Computed values

Er2Mo3Si4 in P21/c, no. 14; r²SCAN; states at the Fermi level per eV per atom of its element (Er 5d) 0.19; states at the Fermi level per eV per atom of its element (Mo 4d) 0.65; states at the Fermi level per eV per atom of its element (Si 3p) 0.068
CeCoSi in P4/nmm, no. 129; r²SCAN; states at the Fermi level per eV per atom of its element (Ce 5d) 0.50; states at the Fermi level per eV per atom of its element (Ce 4f) 1.27; states at the Fermi level per eV per atom of its element (Co 3d) 0.43; states at the Fermi level per eV per atom of its element (Si 3p) 0.28
CaMg4Zn2 in P42/mnm, no. 136; r²SCAN; states at the Fermi level per eV per atom of its element (Ca 3d) 0.88; states at the Fermi level per eV per atom of its element (Zn 3d) 0.004
Rh2ZrGe in Cmcm; r²SCAN; states at the Fermi level per eV per atom of its element (Rh 4d) 0.47; states at the Fermi level per eV per atom of its element (Zr 4d) 0.52; states at the Fermi level per eV per atom of its element (Ge 4s) 0.047; states at the Fermi level per eV per atom of its element (Ge 4p) 0.26
Y2Th in R-3m, no. 166; r²SCAN; states at the Fermi level per eV per atom of its element (Y 4d) 0.90; states at the Fermi level per eV per atom of its element (Th 6d) 0.79; states at the Fermi level per eV per atom of its element (Th 5f) 0.35
Sr4RhAg2 in C2/m; r²SCAN; states at the Fermi level per eV per atom of its element (Sr 4d) 0.56; states at the Fermi level per eV per atom of its element (Rh 4d) 0.18; states at the Fermi level per eV per atom of its element (Ag 4d) 0.025
Sm2Ir3Ge5 in Ibam, no. 72; r²SCAN; states at the Fermi level per eV per atom of its element (Sm 5d) 0.43; states at the Fermi level per eV per atom of its element (Ir 5d) 0.35; states at the Fermi level per eV per atom of its element (Ge 4s) 0.031; states at the Fermi level per eV per atom of its element (Ge 4p) 0.23
Zr5Pb3P in P63/mcm, no. 193; r²SCAN; states at the Fermi level per eV per atom of its element (Zr 4d) 0.73; states at the Fermi level per eV per atom of its element (Pb 6s) 0.006; states at the Fermi level per eV per atom of its element (Pb 6p) 0.10; states at the Fermi level per eV per atom of its element (P 3p) 0.15